Computed values

- NbTiSe4 in P-3m1, no. 164: HSE06+D3(BJ) theoretical E_gap 0.00 eV
- BeZn2STe2 in P63mc: PET-OMAD-S (machine-learned potential) atomic volume 23.1 Å³ per atom